First-principles data

Q: What does PBEsol + Landauer transport give for the (21$\bar{3}$1) twin in hcp Ru with B atoms at the boundary (interstitial site, solute coverage 3.21 atoms/nm²) (remark: the same calculation in r2SCAN missed its lab check on pure metals' clean boundaries; may not be converged)?
A: The segregation-induced change in GB specific resistance is -0.022 fΩ m², the Sharvin-corrected specific resistance is 0.745 fΩ m², the ⟨R⟩, average electron reflection probability is 52.9 % and the Landauer conductance per unit cross-sectional area is 0.7099 ×10¹⁵ S/m².

Q: What does LAK + Landauer transport give for the O-doped Σ17(530)[001] symmetric tilt grain boundary in bcc Mo (interstitial site, solute coverage 1.15 atoms/nm²) (remark: the same calculation in r2SCAN missed its lab check on pure metals' clean boundaries; may not be converged)?
A: The segregation-induced change in GB specific resistance is -0.010 fΩ m², the Sharvin-corrected specific resistance is 0.926 fΩ m², the ⟨R⟩, average electron reflection probability is 51.7 % and the Landauer conductance per unit cross-sectional area is 0.5580 ×10¹⁵ S/m².